Calculated properties

rhombohedral Na3Ag3Sb2 (#166), +1% [0001] uniaxial strain | HSE | mean lateral strain ε_lat: -0.209 %
trigonal GaAl3AsSb3 (#156), +1.2% [0001] uniaxial strain | r²SCAN | mean lateral strain ε_lat: -0.219 %
tetragonal Ga2Se2Te (#109), -3% [001] uniaxial strain | r²SCAN | mean lateral strain ε_lat: 0.528 %
θ-MnN, +3% [110] uniaxial strain | r²SCAN | mean lateral strain ε_lat: -0.803 %
YScIn2N4 (R-3m), +0.8% uniaxial strain along [0001] | GGA-PBEsol | mean lateral strain ε_lat: -0.165 %
tetragonal CoNi2Ga (#123), -2% [001] uniaxial strain | r²SCAN | mean lateral strain ε_lat: 0.822 %
InGa2Al2As5 (I-4m2), -3% uniaxial strain along [110] | HSE | mean lateral strain ε_lat: 0.998 %
tetragonal TaVIr6Al4 (#139), +2.4% [001] uniaxial strain | GGA-PBEsol | mean lateral strain ε_lat: -0.730 %
rhombohedral CsCu2BiCl6 (#148), -1% [0001] uniaxial strain | r²SCAN | mean lateral strain ε_lat: 0.401 %
tetragonal TaMoVCrC2 (#99), -1% [110] uniaxial strain | r²SCAN | mean lateral strain ε_lat: 0.185 %
trigonal MgCd3SeTe3 (#156), -0.75% [11-20] uniaxial strain | HSE | mean lateral strain ε_lat: 0.247 %
rhombohedral ordered ZnS0.75Te0.25 (#160), -3% [0001] uniaxial strain | HSE | mean lateral strain ε_lat: 0.753 %